{"formula": "cubic Ti₄PdPt₃Sn₄", "sg": "P4̄3m", "xc": "DFT (PBEsol)", "bulk modulus [GPa]": 147}